Computed values

rutile-structured TiO2 with Ti-site co-substitution of 1 Ga and 1 Ta per 16-f.u. supercell, lowest arrangement found, stress-free, space group Fmmm, the ideal rutile cell's axes a ≤ b | PBEsol on r2SCAN+rVV10 geometries (remark: not checked against measurements) | average Born effective charge of Ga along the a axis 3.85 e | bb component of the Born effective charge tensor averaged over Ga sites 3.85 e | ⟨Z*cc⟩ of Ga 4.17 e | average Born effective charge of O along the a axis -3.04 e | bb component of the Born effective charge tensor averaged over O sites -3.04 e | ⟨Z*cc⟩ of O -3.68 e
rutile-structured TiO2 with Ti-site co-substitution of 4 Ga and 4 Ta per 8-f.u. supercell, lowest-energy config. found, stress = 0, SG P-421m, ideal rutile axes a ≤ b | PBEsol on r2SCAN+rVV10 geometries (remark: not checked against measurements) | average Born effective charge of Ga along the a axis 3.37 e | bb component of the Born effective charge tensor averaged over Ga sites 3.37 e | ⟨Z*cc⟩ of Ga 4.30 e | average Born effective charge of Ta along the a axis 7.06 e | bb component of the Born effective charge tensor averaged over Ta sites 7.06 e | ⟨Z*cc⟩ of Ta 6.92 e
oxygen-deficient Ga-doped rutile TiO2 (2 Ti-site Ga and 1 O vacancy in 8 f.u.), lowest-energy arrangement considered, (101) film with in-plane lattice parameters fixed to those of SnO2, SG P1, axes as in ideal rutile | PBEsol on r2SCAN+rVV10 geometries (remark: not checked against measurements; for one orientation of the dopants) | average Born effective charge of Ga along the a axis 3.15 e | bb component of the Born effective charge tensor averaged over Ga sites 3.23 e | ⟨Z*cc⟩ of Ga 3.98 e | average Born effective charge of Ti along the a axis 5.09 e | bb component of the Born effective charge tensor averaged over Ti sites 5.37 e | ⟨Z*cc⟩ of Ti 6.37 e
rutile (TiO2)_16 cell with Ga occupying 3 of the Ti sites and 1 of the interstitial sites, stress-free P1 cell, most stable atomic arrangement found, axes from the ideal rutile unit cell (a ≤ b) | PBEsol on r2SCAN+rVV10 geometries (remark: not checked against measurements; the rutile cell can't hold a distortion that may lower it) | average Born effective charge of Ga along the a axis 4.06 e | bb component of the Born effective charge tensor averaged over Ga sites 3.70 e | ⟨Z*cc⟩ of Ga 3.77 e | average Born effective charge of Ti along the a axis 5.16 e | bb component of the Born effective charge tensor averaged over Ti sites 5.22 e | ⟨Z*cc⟩ of Ti 6.73 e
oxygen-deficient Ga-doped rutile TiO2 (2 Ti-site Ga and 1 O vacancy in 8 f.u.), lowest-energy arrangement considered, (101) film with in-plane lattice parameters fixed to those of MoO2, SG P1, axes as in ideal rutile | PBEsol on r2SCAN+rVV10 geometries (remark: not checked against measurements; for one orientation of the dopants) | average Born effective charge of Ga along the a axis 3.06 e | bb component of the Born effective charge tensor averaged over Ga sites 3.30 e | ⟨Z*cc⟩ of Ga 4.00 e | average Born effective charge of Ti along the a axis 4.96 e | bb component of the Born effective charge tensor averaged over Ti sites 5.55 e | ⟨Z*cc⟩ of Ti 6.41 e
rutile TiO2 with 2 Ga for Ti and 1 O vacancy in 8 formula units, lowest arrangement found, (110) film clamped to the lattice of RuO2, space group P1, the ideal rutile cell's axes a ≤ b | PBEsol on r2SCAN+rVV10 geometries (remark: not checked against measurements; for one orientation of the dopants) | average Born effective charge of Ga along the a axis 3.22 e | bb component of the Born effective charge tensor averaged over Ga sites 3.28 e | ⟨Z*cc⟩ of Ga 4.03 e | average Born effective charge of Ti along the a axis 5.74 e | bb component of the Born effective charge tensor averaged over Ti sites 5.94 e | ⟨Z*cc⟩ of Ti 6.49 e
rutile TiO2 with 2 Ga for Ti and 1 O vacancy in 8 formula units, lowest arrangement found, (110) film clamped to the lattice of IrO2, space group P1, the ideal rutile cell's axes a ≤ b | PBEsol on r2SCAN+rVV10 geometries (remark: not checked against measurements; for one orientation of the dopants) | average Born effective charge of Ga along the a axis 3.20 e | bb component of the Born effective charge tensor averaged over Ga sites 3.30 e | ⟨Z*cc⟩ of Ga 4.04 e | average Born effective charge of Ti along the a axis 5.60 e | bb component of the Born effective charge tensor averaged over Ti sites 5.91 e | ⟨Z*cc⟩ of Ti 6.38 e